Simulation summary

crystal	symmetry	system	theory	remark	substitution energy E_sub [eV]
AlAg2TeSe4	P1	Si_Al defect, substituted fraction x = 1/4	HSE06 hybrid DFT	-	0.53
reidite (ZrSiO4)	I41/a	As substituting for O, 1 in 16	SevenNet-l3i5 (machine-learned potential)	-	8.50
In2SrP2	R-3m	Sn_P defect, substituted fraction x = 1/14	MACE-MPA-0 (machine-learned potential)	-	1.31
GaCu8Y3	Cm	Zn_Cu defect (site 2 of 4), substituted fraction x = 1/24	DFT (PBEsol)	-	-0.21
Cu2IrMg3	P-3m1	Ni_Cu defect (site 3 of 3), substituted fraction x = 1/12	MS0	doubtful: it includes the strain energy of another functional's geometry	0.09
MoBiF6	R-3	Sb substituting for Bi, 1 in 4	mBEEF	doubtful: it includes the strain energy of another functional's geometry	0.65
MgCdZn2O4	I-4	P substituting for O, 1 in 16	DFT-LDA	doubtful: it includes the strain energy of another functional's geometry	5.58
Ir4ScSr2Ge3	P-4m2	Sb_Ge defect (4-fold site), substituted fraction x = 1/12	PET-OMat-S (machine-learned potential)	-	-0.10
Zr2YN3	I4/mmm	C_N defect (next to 1 Y and 5 Zr), substituted fraction x = 1/15	r2SCAN meta-GGA	-	1.48
In2Na2SiS6	Cc	I_S defect (site 1 of 6), substituted fraction x = 1/24	DFT (PBEsol)	-	1.29
ilmenite TiMgO3	-	Pd_Mg defect, substituted fraction x = 1/8	DFT (PBEsol)	-	6.18
AlIn3AsSb3	P3m1	Cd_Al defect, substituted fraction x = 1/4	r2SCAN meta-GGA	-	0.21